Relaxed structures from a DFT study of the C vacancy at the C core of the Frank partial of vacancy type in SiC (P63mc)

They can include metastable forms and reference structures, such as a clean host or a free molecule. Learned potentials proposed many of the starting structures, and made any amorphous part.

The defect in the dipole's cell (C359Si360, charge +1, net moment 1 μB), relaxed in r2SCAN:
719
Lattice="15.9459 -19.0004 0.0069 16.0182 19.0004 0.1043 0 0 12.3107" pbc="T T T"
C 15.937 -9.076 0.035
Si 14.179 -8.372 0.029
Si 19.473 -8.431 0.049
C 10.735 -3.78 0.048
C 21.252 -8.991 0.05
C 14.197 -6.493 0.054
C 19.481 -6.544 0.072
Si 15.983 -5.932 0.07
Si 21.236 -5.862 0.074
C 16.029 -4.061 0.103
C 21.252 -3.996 0.093
Si 12.562 -3.352 0.09
Si 17.794 -3.438 0.107
C 17.869 -1.564 0.144
C 12.723 -1.521 0.134
Si 21.355 -0.913 0.147
C 11.114 0.929 0.136
C 8.994 2.967 0.052
C 14.285 3.41 0.141
C 19.488 3.421 0.147
Si 10.763 3.801 0.112
Si 21.246 3.988 0.142
Si 16.029 4.057 0.139
C 10.695 5.636 0.087
Si 7.115 5.764 0.054
C 21.273 5.849 0.106
C 16.008 5.93 0.112
Si 12.466 6.393 0.099
Si 17.77 6.571 0.111
C 7.128 7.666 0.056
C 12.471 8.265 0.084
C 17.768 8.464 0.091
Si 10.662 8.693 0.075
Si 15.993 9.081 0.088
Si 11.031 -0.863 0.188
Si 16.13 -0.938 0.151
C 16.116 0.928 0.183
Si 14.383 1.549 0.188
Si 19.534 1.551 0.213
C 21.27 0.916 0.297
C 25.259 0.46 1.348
C 4.543 -0.352 1.405
Si 0.796 0.325 1.444
Si 6.407 0.291 1.359
C 16.788 -16.753 1.482
C 18.621 -14.2 1.526
C 13.234 -14.04 1.508
Si 15.032 -13.49 1.52
Si 20.406 -13.513 1.548
C 15.043 -11.573 1.548
C 9.73 -11.104 1.526
Si 13.287 -10.829 1.543
C 7.945 -8.395 1.514
Si 11.518 -8.164 1.549
C 6.172 -5.67 1.495
Si 7.976 -5.23 1.497
C 8.026 -3.289 1.465
C 2.642 -2.896 1.468
Si 4.474 -2.303 1.457
Si 24.226 -1.102 1.539
C 30.9 -0.305 1.549
Si 27.187 0.53 1.484
C 6.349 2.306 1.477
Si 2.667 2.88 1.483
C 20.403 -11.586 1.572
Si 18.608 -10.994 1.564
C 18.599 -9.095 1.582
C 13.269 -8.938 1.561
C 23.926 -8.741 1.596
Si 16.83 -8.458 1.58
Si 22.119 -8.301 1.594
C 16.844 -6.568 1.606
C 22.118 -6.434 1.609
C 11.523 -6.285 1.57
Si 18.61 -5.936 1.614
Si 13.34 -5.84 1.596
Si 23.866 -5.706 1.599
C 18.644 -4.063 1.64
C 13.394 -3.987 1.638
C 23.844 -3.886 1.597
Si 15.179 -3.421 1.646
Si 20.395 -3.403 1.64
Si 9.889 -3.128 1.597
Si 25.498 -2.972 1.592
C 29.114 -2.931 1.571
C 27.366 2.519 1.568
Si 29.188 3.024 1.584
Si 8.028 3.291 1.608
Si 23.876 3.798 1.578
C 8.033 5.21 1.595
C 23.931 5.644 1.592
C 13.362 5.837 1.644
Si 25.753 5.998 1.607
Si 9.773 6.105 1.626
Si 15.121 6.535 1.647
Si 20.413 6.506 1.643
C 9.797 7.986 1.614
Si 7.982 8.383 1.596
C 15.121 8.422 1.628
C 20.416 8.389 1.626
Si 23.994 8.715 1.617
Si 13.33 8.946 1.623
Si 18.655 9.076 1.628
C 13.321 10.845 1.605
C 18.643 10.977 1.615
Si 11.512 11.305 1.598
Si 22.206 11.411 1.614
Si 16.861 11.635 1.607
C 11.499 13.219 1.588
C 16.847 13.559 1.591
Si 13.22 14.092 1.583
Si 18.645 14.176 1.59
Si 14.977 16.757 1.564
C 15.262 -1.553 1.687
C 20.486 -1.542 1.68
C 10.255 -1.391 1.72
Si 13.53 -0.926 1.708
Si 18.726 -0.937 1.687
C 13.5 0.92 1.725
C 18.687 0.928 1.742
Si 11.737 1.496 1.744
Si 16.95 1.561 1.718
C 11.647 3.314 1.672
C 16.889 3.437 1.68
C 22.09 3.358 1.685
Si 13.394 3.985 1.673
Si 18.637 4.055 1.681
C 18.637 5.93 1.653
Si 22.164 1.513 1.874
Si 24.479 1.274 2.833
C 7.318 -0.323 2.872
C 14.043 -16.693 3.014
Si 15.875 -16.098 3.026
C 8.833 -5.962 3.043
Si 5.331 -4.933 3.029
C 5.386 -2.966 3.003
Si 7.241 -2.445 2.987
C 1.723 -0.324 2.976
C 28.063 -0.27 3.046
Si 3.565 0.307 2.957
C 3.588 2.239 3.016
Si 5.397 2.918 3.041
C 15.915 -14.174 3.055
Si 17.713 -13.555 3.069
Si 12.382 -13.302 3.051
C 17.718 -11.637 3.096
C 12.384 -11.389 3.077
Si 15.943 -10.971 3.092
Si 21.266 -10.882 3.118
Si 10.637 -10.577 3.069
C 15.937 -9.076 3.112
C 21.254 -8.995 3.128
C 10.601 -8.686 3.082
Si 14.179 -8.371 3.107
Si 19.474 -8.433 3.127
Si 24.8 -8.034 3.136
Si 8.846 -7.862 3.054
C 14.196 -6.492 3.133
C 19.482 -6.545 3.149
C 24.802 -6.165 3.136
Si 15.982 -5.931 3.147
Si 10.668 -5.61 3.121
Si 26.523 -5.263 3.133
Si 22.99 -3.313 3.135
C 26.495 -3.334 3.128
Si 28.161 -2.331 3.104
C 23.152 -1.417 3.109
Si 29.964 0.356 3.084
C 24.697 3.091 3.095
Si 26.543 3.322 3.117
C 5.384 4.874 3.08
C 26.601 5.244 3.142
Si 7.12 5.745 3.127
Si 23.073 6.326 3.143
C 7.129 7.653 3.129
C 10.664 10.567 3.137
C 15.975 10.982 3.147
Si 14.176 11.556 3.14
Si 19.544 11.59 3.148
C 14.151 13.497 3.124
C 19.543 13.519 3.132
Si 15.932 14.19 3.125
C 15.908 16.119 3.107
Si 17.731 16.751 3.104
Si 21.236 -5.863 3.151
C 16.026 -4.059 3.18
C 21.252 -3.997 3.17
C 10.716 -3.76 3.183
Si 12.546 -3.35 3.188
Si 17.791 -3.437 3.184
C 17.861 -1.563 3.22
Si 16.119 -0.937 3.227
Si 21.355 -0.912 3.224
C 16.093 0.929 3.248
Si 14.348 1.543 3.248
C 8.907 2.779 3.165
C 14.277 3.403 3.211
C 19.489 3.421 3.223
Si 10.684 3.718 3.196
Si 21.247 3.988 3.219
Si 16.022 4.053 3.212
C 10.669 5.588 3.169
C 21.274 5.849 3.183
C 16.003 5.927 3.188
Si 12.447 6.369 3.178
Si 17.766 6.569 3.187
C 12.465 8.25 3.162
C 23.076 8.2 3.153
C 17.766 8.462 3.168
Si 10.659 8.686 3.152
Si 21.321 8.953 3.161
Si 15.99 9.078 3.164
C 21.307 10.846 3.153
C 12.671 -1.519 3.261
Si 10.941 -0.897 3.313
C 10.819 0.876 3.264
Si 19.535 1.551 3.288
C 21.271 0.917 3.373
Si 8.903 0.847 3.481
Si 6.269 0.263 4.417
C 25.261 0.46 4.425
C 8.004 -3.32 4.535
C 2.632 -2.902 4.541
Si 4.456 -2.303 4.532
C 4.458 -0.353 4.487
Si 0.789 0.324 4.524
C 16.784 -16.753 4.561
C 18.618 -14.199 4.605
C 13.234 -14.041 4.586
Si 15.032 -13.491 4.598
Si 20.403 -13.512 4.627
C 15.043 -11.573 4.625
C 20.401 -11.585 4.649
C 9.73 -11.104 4.604
Si 18.607 -10.994 4.641
Si 13.287 -10.829 4.62
C 13.268 -8.937 4.639
C 7.945 -8.392 4.592
Si 11.517 -8.162 4.63
C 6.168 -5.675 4.573
Si 7.971 -5.233 4.564
C 29.113 -2.931 4.648
Si 24.227 -1.102 4.615
C 30.896 -0.306 4.628
Si 27.188 0.53 4.562
C 6.313 2.29 4.593
C 27.366 2.518 4.646
Si 2.661 2.88 4.564
Si 14.974 16.755 4.642
C 18.599 -9.095 4.66
C 23.926 -8.742 4.672
Si 16.83 -8.458 4.657
Si 22.119 -8.301 4.671
C 16.844 -6.568 4.682
C 22.119 -6.434 4.686
C 11.525 -6.284 4.656
Si 18.61 -5.936 4.69
Si 13.341 -5.84 4.677
Si 23.867 -5.706 4.676
C 18.644 -4.062 4.716
C 13.396 -3.988 4.722
C 23.844 -3.887 4.674
Si 15.179 -3.42 4.726
Si 20.395 -3.402 4.716
Si 9.822 -3.039 4.718
Si 25.498 -2.973 4.669
Si 29.188 3.024 4.662
Si 8.01 3.294 4.689
C 11.644 3.299 4.734
Si 23.876 3.798 4.655
Si 13.387 3.979 4.74
C 8.027 5.21 4.677
C 23.931 5.644 4.669
C 13.359 5.832 4.72
C 18.637 5.93 4.728
Si 25.753 5.998 4.685
Si 9.771 6.098 4.702
Si 15.118 6.533 4.722
Si 20.413 6.506 4.719
C 9.797 7.982 4.691
Si 7.983 8.381 4.669
C 15.12 8.42 4.705
C 20.416 8.39 4.702
Si 23.994 8.717 4.695
Si 13.328 8.943 4.698
Si 18.655 9.077 4.702
C 13.32 10.843 4.68
C 18.644 10.978 4.687
Si 11.512 11.304 4.674
Si 22.203 11.412 4.69
Si 16.86 11.634 4.682
C 11.498 13.218 4.665
C 16.845 13.556 4.666
Si 13.22 14.091 4.659
Si 18.642 14.174 4.666
C 15.26 -1.553 4.766
C 20.484 -1.542 4.755
Si 13.529 -0.922 4.79
Si 18.724 -0.936 4.762
C 13.486 0.921 4.777
C 18.683 0.928 4.812
Si 11.715 1.479 4.799
Si 16.945 1.561 4.782
C 16.888 3.437 4.751
C 22.091 3.358 4.762
Si 18.637 4.055 4.755
C 9.928 -1.204 4.905
Si 22.166 1.513 4.95
C 8.733 -0.113 5.217
C 7.262 -0.569 5.768
Si 24.479 1.273 5.91
Si 7.167 -2.522 6.027
Si 3.548 0.308 6.044
C 14.043 -16.693 6.093
Si 15.874 -16.099 6.106
C 15.915 -14.174 6.134
Si 17.712 -13.555 6.148
Si 12.382 -13.302 6.129
Si 10.636 -10.578 6.147
Si 8.848 -7.858 6.131
C 8.834 -5.954 6.118
Si 5.31 -4.955 6.105
C 5.34 -3.012 6.078
C 1.714 -0.325 6.062
C 28.063 -0.27 6.125
C 3.578 2.241 6.103
Si 5.386 2.925 6.127
C 17.718 -11.637 6.174
C 12.384 -11.389 6.155
Si 15.943 -10.971 6.169
Si 21.262 -10.877 6.194
C 15.937 -9.076 6.19
C 21.252 -8.991 6.205
C 10.599 -8.686 6.16
Si 14.18 -8.371 6.185
Si 19.473 -8.431 6.204
Si 24.8 -8.033 6.212
C 14.198 -6.492 6.212
C 19.481 -6.544 6.225
C 24.802 -6.164 6.214
Si 15.983 -5.932 6.225
Si 21.236 -5.862 6.227
Si 10.664 -5.583 6.192
Si 26.523 -5.262 6.21
C 21.253 -3.996 6.246
Si 22.991 -3.313 6.211
C 26.495 -3.333 6.206
Si 28.161 -2.331 6.182
C 23.154 -1.417 6.185
Si 29.963 0.355 6.163
C 8.979 2.871 6.25
C 24.696 3.091 6.173
Si 26.543 3.321 6.194
C 5.378 4.882 6.161
C 26.601 5.243 6.219
C 10.687 5.606 6.248
Si 7.11 5.764 6.197
Si 23.073 6.325 6.219
C 7.125 7.666 6.202
C 23.075 8.2 6.23
C 12.468 8.256 6.24
C 17.767 8.463 6.244
Si 10.661 8.69 6.226
Si 21.321 8.953 6.238
Si 15.992 9.079 6.24
C 10.665 10.569 6.213
C 21.304 10.845 6.23
C 15.976 10.982 6.223
Si 14.176 11.556 6.216
Si 19.538 11.584 6.225
C 14.15 13.496 6.201
C 19.528 13.503 6.209
Si 15.931 14.188 6.201
C 15.906 16.117 6.185
Si 17.728 16.75 6.182
C 16.029 -4.06 6.257
C 10.71 -3.715 6.25
Si 17.793 -3.437 6.261
Si 12.548 -3.341 6.266
C 17.864 -1.563 6.296
C 12.675 -1.512 6.339
Si 16.122 -0.936 6.302
Si 21.356 -0.912 6.299
C 16.101 0.93 6.312
Si 14.36 1.548 6.306
C 14.282 3.407 6.28
C 19.489 3.421 6.298
Si 10.725 3.75 6.273
Si 21.246 3.988 6.295
Si 16.026 4.056 6.283
C 21.274 5.849 6.259
C 16.006 5.929 6.263
Si 12.457 6.38 6.255
Si 17.768 6.571 6.262
Si 10.965 -0.871 6.397
C 11.025 0.918 6.418
C 21.272 0.917 6.447
Si 19.536 1.551 6.359
Si 9.215 1.039 6.569
Si 6.359 0.234 7.445
C 4.501 -0.356 7.543
C 25.259 0.46 7.503
C 16.783 -16.753 7.643
C 6.165 -5.68 7.649
Si 7.969 -5.234 7.641
C 7.994 -3.321 7.602
C 2.63 -2.902 7.62
Si 4.456 -2.311 7.604
Si 0.79 0.324 7.607
Si 27.187 0.53 7.64
C 6.355 2.301 7.65
Si 2.66 2.881 7.646
C 18.618 -14.199 7.685
C 13.234 -14.041 7.664
Si 15.031 -13.49 7.677
Si 20.402 -13.509 7.706
C 15.043 -11.572 7.703
C 20.401 -11.582 7.728
C 9.729 -11.106 7.681
Si 18.607 -10.993 7.719
Si 13.286 -10.828 7.698
C 18.599 -9.094 7.737
C 13.267 -8.936 7.716
C 23.925 -8.736 7.749
Si 16.831 -8.458 7.734
C 7.945 -8.392 7.667
Si 22.117 -8.297 7.749
Si 11.515 -8.158 7.703
C 11.522 -6.274 7.725
Si 25.498 -2.972 7.747
C 29.113 -2.931 7.727
Si 24.226 -1.102 7.693
C 30.897 -0.306 7.709
C 27.366 2.518 7.724
Si 29.188 3.024 7.74
Si 8.028 3.362 7.74
Si 23.875 3.797 7.733
C 8.019 5.256 7.746
C 23.93 5.643 7.747
Si 7.98 8.39 7.745
C 11.498 13.22 7.743
C 16.843 13.556 7.744
Si 13.22 14.092 7.737
Si 18.639 14.171 7.743
Si 14.975 16.755 7.721
C 16.846 -6.569 7.759
C 22.118 -6.431 7.764
Si 18.611 -5.935 7.767
Si 13.342 -5.838 7.753
Si 23.866 -5.705 7.754
C 18.647 -4.063 7.792
C 13.398 -3.985 7.797
C 23.844 -3.886 7.752
Si 15.184 -3.422 7.803
Si 20.397 -3.402 7.793
Si 9.809 -3.011 7.788
C 15.269 -1.556 7.845
C 20.49 -1.542 7.831
Si 18.732 -0.937 7.836
C 11.688 3.33 7.819
C 16.891 3.439 7.826
C 22.088 3.358 7.84
Si 13.42 4 7.818
Si 18.639 4.055 7.831
C 13.375 5.849 7.797
C 18.639 5.931 7.805
Si 25.752 5.997 7.762
Si 9.777 6.12 7.773
Si 15.13 6.542 7.799
Si 20.414 6.506 7.796
C 9.797 7.996 7.766
C 15.125 8.427 7.783
C 20.417 8.389 7.779
Si 23.993 8.716 7.771
Si 13.333 8.95 7.774
Si 18.655 9.076 7.78
C 13.321 10.847 7.758
C 18.642 10.975 7.766
Si 11.513 11.306 7.751
Si 22.202 11.408 7.768
Si 16.859 11.634 7.76
Si 13.542 -0.918 7.868
C 13.583 0.925 7.871
C 18.691 0.928 7.884
Si 11.863 1.52 7.893
Si 16.956 1.562 7.852
C 9.927 -1.164 7.983
Si 22.162 1.513 8.028
C 8.765 -0.049 8.29
C 7.298 -0.54 8.86
Si 24.477 1.273 8.989
Si 7.181 -2.523 9.102
C 1.735 -0.324 9.138
Si 3.584 0.306 9.113
C 14.042 -16.693 9.171
Si 15.873 -16.098 9.184
C 15.914 -14.174 9.212
Si 17.712 -13.554 9.226
Si 12.381 -13.302 9.207
C 12.384 -11.389 9.232
Si 15.943 -10.971 9.247
Si 10.636 -10.579 9.222
C 10.599 -8.689 9.233
Si 8.848 -7.862 9.207
C 8.834 -5.96 9.193
Si 5.313 -4.957 9.181
C 5.349 -3.008 9.154
C 28.063 -0.27 9.204
Si 29.964 0.356 9.243
C 3.596 2.238 9.177
Si 5.409 2.915 9.191
C 5.386 4.879 9.236
C 17.718 -11.636 9.252
Si 21.26 -10.87 9.272
C 15.938 -9.076 9.267
C 21.25 -8.986 9.283
Si 14.181 -8.373 9.26
Si 19.471 -8.429 9.282
Si 24.799 -8.031 9.291
C 14.201 -6.495 9.285
C 19.48 -6.542 9.304
C 24.801 -6.162 9.292
Si 15.986 -5.934 9.301
Si 21.235 -5.861 9.306
Si 10.664 -5.587 9.261
Si 26.523 -5.262 9.289
C 16.036 -4.063 9.331
C 21.252 -3.995 9.325
C 10.708 -3.714 9.312
Si 17.799 -3.439 9.337
Si 12.549 -3.34 9.339
Si 22.991 -3.313 9.29
C 26.495 -3.333 9.284
Si 28.161 -2.331 9.261
C 23.153 -1.417 9.264
C 9.019 2.991 9.282
C 24.695 3.091 9.251
Si 26.542 3.321 9.272
Si 10.768 3.809 9.338
C 26.6 5.243 9.297
C 10.701 5.645 9.321
Si 7.107 5.783 9.273
C 21.273 5.849 9.338
C 16.013 5.934 9.343
Si 23.073 6.325 9.297
Si 12.471 6.399 9.331
Si 17.773 6.573 9.341
C 7.123 7.679 9.282
C 23.076 8.2 9.308
C 12.473 8.269 9.317
C 17.77 8.464 9.322
Si 10.663 8.697 9.304
Si 21.32 8.951 9.316
Si 15.995 9.083 9.318
C 10.665 10.574 9.291
C 21.303 10.841 9.307
C 15.976 10.985 9.302
Si 14.177 11.558 9.295
Si 19.538 11.582 9.303
C 14.15 13.498 9.279
C 19.529 13.504 9.287
Si 15.931 14.189 9.28
C 15.909 16.119 9.263
Si 17.733 16.75 9.261
C 17.879 -1.566 9.371
C 12.667 -1.508 9.417
Si 16.145 -0.937 9.375
Si 21.355 -0.913 9.378
C 16.145 0.929 9.395
Si 14.425 1.557 9.39
Si 19.531 1.55 9.441
C 14.301 3.416 9.363
C 19.486 3.421 9.378
Si 21.245 3.988 9.374
Si 16.039 4.062 9.364
Si 10.951 -0.858 9.477
C 11.114 0.928 9.469
C 21.268 0.916 9.527
Si 9.343 1.22 9.531
Si 6.389 0.231 10.527
C 4.534 -0.361 10.63
C 25.259 0.46 10.581
C 16.789 -16.753 10.718
C 13.233 -14.04 10.741
C 7.945 -8.393 10.745
C 6.161 -5.687 10.726
Si 7.966 -5.251 10.718
C 7.993 -3.345 10.681
C 2.636 -2.902 10.698
Si 4.464 -2.319 10.684
Si 0.803 0.325 10.683
Si 27.187 0.53 10.718
C 6.381 2.299 10.724
Si 2.668 2.88 10.719
C 18.621 -14.199 10.76
Si 15.031 -13.49 10.754
Si 20.405 -13.508 10.781
C 15.043 -11.573 10.781
C 20.403 -11.581 10.804
C 9.73 -11.105 10.758
Si 18.607 -10.993 10.797
Si 13.287 -10.83 10.775
C 18.599 -9.094 10.815
C 13.269 -8.939 10.793
C 23.924 -8.736 10.829
Si 16.83 -8.458 10.813
Si 22.117 -8.297 10.827
Si 11.518 -8.166 10.775
C 16.845 -6.568 10.838
C 22.117 -6.431 10.842
C 11.528 -6.29 10.789
Si 18.61 -5.935 10.847
Si 13.345 -5.844 10.825
Si 23.866 -5.705 10.832
C 23.844 -3.886 10.83
Si 25.498 -2.972 10.825
C 29.115 -2.93 10.805
Si 24.226 -1.102 10.772
C 30.904 -0.305 10.786
C 27.365 2.519 10.802
Si 29.187 3.024 10.818
Si 8.034 3.391 10.801
Si 23.874 3.797 10.81
C 8.02 5.271 10.82
C 23.93 5.643 10.825
Si 25.752 5.998 10.84
C 9.797 8.002 10.845
Si 7.98 8.39 10.828
Si 23.994 8.716 10.849
C 13.322 10.849 10.837
C 18.642 10.974 10.844
Si 11.513 11.307 10.83
Si 22.2 11.404 10.845
Si 16.859 11.634 10.839
C 11.498 13.22 10.821
C 16.844 13.557 10.822
Si 13.221 14.093 10.816
Si 18.641 14.17 10.822
Si 14.978 16.757 10.799
C 18.646 -4.062 10.873
C 13.407 -3.993 10.862
Si 15.191 -3.424 10.874
Si 20.396 -3.402 10.872
Si 9.818 -3.071 10.863
C 15.295 -1.56 10.908
C 20.488 -1.542 10.912
Si 13.581 -0.918 10.922
Si 18.73 -0.938 10.919
C 13.633 0.926 10.935
Si 11.939 1.543 10.945
Si 16.955 1.561 10.948
C 11.698 3.348 10.892
C 16.89 3.438 10.913
C 22.088 3.358 10.918
Si 13.431 4.011 10.899
Si 18.639 4.055 10.914
C 13.38 5.856 10.875
C 18.638 5.931 10.885
Si 9.78 6.13 10.851
Si 15.134 6.546 10.878
Si 20.414 6.506 10.876
C 15.127 8.429 10.861
C 20.417 8.389 10.859
Si 13.334 8.954 10.854
Si 18.656 9.076 10.859
C 18.69 0.927 10.974
C 9.883 -1.228 11.087
Si 22.162 1.513 11.106
C 8.723 -0.352 11.667
C 7.293 -0.637 11.992
Si 9.417 1.253 12.047
Si 24.477 1.273 12.066
C 14.044 -16.692 12.247
C 5.337 -3.032 12.237
Si 7.161 -2.583 12.192
C 1.744 -0.322 12.215
Si 3.6 0.308 12.197
C 3.6 2.24 12.247
Si 15.875 -16.098 12.259
C 15.916 -14.174 12.288
Si 17.713 -13.555 12.302
Si 12.381 -13.302 12.284
C 17.719 -11.637 12.329
C 12.384 -11.389 12.31
Si 15.943 -10.971 12.325
Si 10.637 -10.578 12.3
C 10.601 -8.686 12.312
Si 8.845 -7.862 12.288
C 8.832 -5.959 12.276
Si 10.674 -5.623 12.327
Si 5.306 -4.968 12.26
Si 28.161 -2.33 12.338
C 23.153 -1.417 12.343
C 28.064 -0.269 12.28
Si 29.965 0.356 12.318
Si 5.408 2.925 12.265
C 24.695 3.091 12.328
Si 26.542 3.322 12.35
C 5.386 4.881 12.309
C 15.913 16.12 12.342
Si 17.739 16.752 12.339
Si 21.263 -10.877 12.352
Si 24.799 -8.032 12.37
C 24.801 -6.163 12.37
Si 26.523 -5.262 12.367
Si 22.99 -3.313 12.368
C 26.495 -3.333 12.362
C 26.6 5.243 12.375
Si 23.073 6.325 12.376
C 23.076 8.2 12.386
Si 21.321 8.952 12.396
C 10.664 10.571 12.37
C 21.304 10.844 12.388
C 15.976 10.984 12.382
Si 14.177 11.558 12.375
Si 19.536 11.581 12.382
C 14.152 13.498 12.358
C 19.526 13.499 12.366
Si 15.934 14.191 12.359
